ordered Ga0.5Al0.5Sb (P21/m, monoclinic)
functional: PET-MAD-S 1.6+D3(BJ) (machine-learned potential)
Debye temperature derived from elastic moduli: 256.5 K

Li4AgNI2 (Immm, orthorhombic)
functional: GGA-PBEsol
Debye temperature derived from elastic moduli: 225.4 K

CaNbP2 (R-3m, rhombohedral)
functional: GGA-PBEsol
Debye temperature derived from elastic moduli: 471.9 K

PdAuZn (I4mm, tetragonal)
functional: HSE
Debye temperature derived from elastic moduli: 206.5 K

RuAsSe (P21/c)
functional: GGA-PBEsol
Debye temperature derived from elastic moduli: 444.8 K

Zr2CO (R-3m, rhombohedral)
functional: HSE
Debye temperature derived from elastic moduli: 603.1 K

SrSb2SnO6 (R3, rhombohedral)
functional: r²SCAN
remark: doubtful
Debye temperature derived from elastic moduli: 267.0 K

ordered W0.8Mo0.2C (Amm2, orthorhombic)
functional: GGA-PBEsol
Debye temperature derived from elastic moduli: 677.9 K

thortveitite-type Lu2Si2O7
functional: r²SCAN
Debye temperature derived from elastic moduli: 473.3 K

Rb2NaInICl3 (Pm, monoclinic)
functional: GGA-PBEsol
Debye temperature derived from elastic moduli: 130.1 K

Hf2TaNbGe2 (Immm, orthorhombic)
functional: GGA-PBEsol
Debye temperature derived from elastic moduli: 300.2 K

La2TaNb3Co4 (C222)
functional: GGA-PBEsol
Debye temperature derived from elastic moduli: 300.1 K

CuAlSiSe4 (I-4, tetragonal)
functional: HSE12
Debye temperature derived from elastic moduli: 293.8 K

AgInTe2 (R3m, rhombohedral)
functional: PET-MAD-S 1.6 (machine-learned potential)
Debye temperature derived from elastic moduli: 133.9 K
experiment: AgInTe2 (I-42d): Debye temperature 155.9 K (extrapolated to 0 K)

CsTl2NbSe4 (I-42m, tetragonal)
functional: GGA-PBEsol
Debye temperature derived from elastic moduli: 104.2 K

AlInPBi (Pmm2, orthorhombic)
functional: GGA-PBEsol
Debye temperature derived from elastic moduli: 221.9 K

NbRhNi2 (P4/mmm, tetragonal)
functional: HSE
Debye temperature derived from elastic moduli: 490.1 K

Mg5HgS2Se2Te2 (P1, triclinic)
functional: GGA-PBEsol
Debye temperature derived from elastic moduli: 210.6 K

Ni3PtAu4 (R-3m)
functional: MACE-MPA-0 (machine-learned potential)
Debye temperature derived from elastic moduli: 234.2 K

Rb2CrH5 (P4/mmm, tetragonal)
functional: HISS
remark: not the ground state
Debye temperature derived from elastic moduli: 294.0 K

Cu2CdSiS2Se2 (C2, monoclinic)
functional: GGA-PBEsol
Debye temperature derived from elastic moduli: 290.0 K

Hf3MoSi2 (Cmmm, orthorhombic)
functional: GGA-PBEsol
Debye temperature derived from elastic moduli: 315.1 K

Zn4SeS3Cl4 (P1, triclinic)
functional: GGA-PBEsol
Debye temperature derived from elastic moduli: 228.6 K

Ti2MoGa (P4/mmm)
functional: r²SCAN
Debye temperature derived from elastic moduli: 395.4 K

Na2LaBiTe2S2 (P2/m, monoclinic)
functional: GGA-PBEsol
Debye temperature derived from elastic moduli: 210.2 K

LiRhS2 (P-3m1, trigonal)
functional: GGA-PBEsol
Debye temperature derived from elastic moduli: 393.6 K

Sc2InAl2N5 (R3m)
functional: HSE
Debye temperature derived from elastic moduli: 805.9 K

Zn3STe2 (Cc, monoclinic)
functional: PET-OMAD-S (machine-learned potential)
Debye temperature derived from elastic moduli: 254.0 K

SrSiAs2 (I-42d, tetragonal)
functional: GGA-PBEsol
Debye temperature derived from elastic moduli: 243.5 K

Hf3NbC4 (Cmmm, orthorhombic)
functional: HSE
Debye temperature derived from elastic moduli: 616.9 K

Be4CdS5 (I-4m2, tetragonal)
functional: GGA-PBEsol
Debye temperature derived from elastic moduli: 507.8 K

B5N3PAs (Imm2, orthorhombic)
functional: PET-OMat-S (machine-learned potential)
Debye temperature derived from elastic moduli: 1036 K